| Formula | Space group | Method | m_e* [m0] |
|---|---|---|---|
| MgZnPI | Pmm2, orthorhombic | LDA | 0.34 |